pristine CoSi2(111) terminated by a complete Si–Co–Si triple layer, C atom (in C4F5; bonded to 2 F and C, and to Si of the surface; one of 2 alike) of reacted hexafluorobutadiene (split into C4F5 (on Co and Si) and F (on Si)), adsorbed at a surface density of 0.91 × 10¹⁴ per cm²; r2SCAN on r2SCAN+rVV10 geometries (remark: other products may be lower); initial-state Bader charge of C (no core hole): 0.63 e; Bader charge on C in the core-hole state, including the charge of the hole: -0.04 e; increase in the adsorbate's Bader electron population with the core hole (an overestimate of the charge transfer): 0.64; CLS_max − CLS_min for C 1s over like atoms (initial state): 0.09 eV
bare W(110) slab, C atom (in C10H9ClHf; bonded to 2 C and Hf, and to 2 W of the surface) of reacted HfCp2Cl2 (split into C10H9ClHf (on W), H (on W) and Cl (on W)), adsorbed at a surface density of 0.88 × 10¹⁴ per cm²; r2SCAN on r2SCAN+rVV10 geometries (remark: other products may be lower); initial-state Bader charge of C (no core hole): -0.49 e; Bader charge on C in the core-hole state, including the charge of the hole: -1.27 e; increase in the adsorbate's Bader electron population with the core hole (an overestimate of the charge transfer): 0.91
α-cristobalite SiO2(101) with 2.4 OSiMe3 and 2.4 OH per nm², surface C atom (bonded to 3 H, and to C of the adsorbate; 1.4 Å below the adsorbate-free surface's top heavy atom) beside reacted HCOOH (turned into C2H5O2 (with CH3 from the slab, on Si)), coverage 0.61 per nm²; r2SCAN on r2SCAN+rVV10 geometries (remark: one of several forms of this termination; other products may be lower); initial-state Bader charge of C (no core hole): 0.04 e; Bader charge on C in the core-hole state, including the charge of the hole: -1.10 e
clean (100) surface of TiN, C atom (bonded to 3 H and C) of intact adsorbed BuNH2, adsorbed at a surface density of 0.86 × 10¹⁴ per cm²; r2SCAN on r2SCAN+rVV10 geometries (remark: the hole is probably overscreened in this small cell); Bader charge on C in the core-hole state, including the charge of the hole: -1.17 e; increase in the adsorbate's Bader electron population with the core hole (an overestimate of the charge transfer): 0.60